First-principles data

We ran HSE06 hybrid DFT on tetragonal Nb₉O₂₁(PO₄) (#82) and found that its calculated Eg is 3.7 eV.
When cubic KLi₄Zn₃F₁₂ (#204) is calculated with r2SCAN meta-GGA, the first-neighbor distance r(Zn–F) is 1.91 Å, the first-neighbor distance r(Li–F) is 2.00 Å and the first-neighbor distance r(K–F) is 2.74 Å.
We ran r²SCAN+rVV10 on monoclinic Cs₂FeGaS₄ (#5) and found that its energy above the hull (EAH) is 60 meV atom⁻¹, its cohesive energy of the solid is 3.86 eV atom⁻¹ and its volumetric mass density is 3.62 g/cm^3.
We ran r2SCAN meta-GGA on monoclinic CuPS₃ (#12) and found that its hole effective mass at 4 degrees from the direction perpendicular to the bc plane is 1.4 m₀, its m* of holes at 4° from the c-axis is 2.0 m₀ and its hole effective mass along b is 4.2 m₀.
When BiUS4 (P2/m) is calculated with r²SCAN+rVV10, the energy above the hull (EAH) is 58 meV atom⁻¹, the cohesive energy of the solid is 4.53 eV atom⁻¹, the volumetric mass density is 5.91 g/cm^3 and the formation energy E_f calculated with spin–orbit coupling (SOC) is -1.007 eV atom⁻¹.
We ran r²SCAN shifted to the HSE06 gap on Na2TaNbSe4 (P-6m2) and found that its refractive index n (λ → ∞) is 3.34, its electronic contribution to the dielectric constant is 11.2, its refractive index at a wavelength of 589 nm is 3.89, its birefringence in the long-wavelength limit is 0.795, its Δn(589 nm) is 1.561 and its direct absorption onset at α = 1 μm⁻¹ is 1.54 eV.
We ran r2SCAN meta-GGA on rhombohedral SrAu₈Bi₃ (#160) and found that its PDOS(EF) of strontium 4d orbitals per eV per atom of Sr is 0.25, its PDOS(EF) of gold 5d orbitals per eV per atom of Au is 0.053, its PDOS(EF) of bismuth 6s orbitals per eV per atom of Bi is 0.030 and its PDOS(EF) of bismuth 6p orbitals per eV per atom of Bi is 0.41.
When triclinic LaInSn₂Cl₈ (#2) is calculated with r²SCAN+rVV10, the mean Bader basin volume V_Bader of La is 21.2 Å3, the mean Bader basin volume V_Bader of In is 31.6 Å3, the mean Bader basin volume V_Bader of Sn is 25.6 Å3 and the mean Bader basin volume V_Bader of Cl is 32.8 Å3.